Simulation summary

Q: What does BEEF-vdW give for TaRu7 [P-6m2]?
A: The formation energy is -0.1 eV per atom.

Q: What does r2SCAN give for LaRhGa₃ [I4mm]?
A: The formation energy is -0.8 eV per atom.